## orthorhombic AgNpO$_{4}$ [Pbcm]
r2SCAN results
crystal density: 8.29 g/cm3
energy relative to competing phases: 44 meV per atom
atomisation energy per atom: 5.10 eV/atom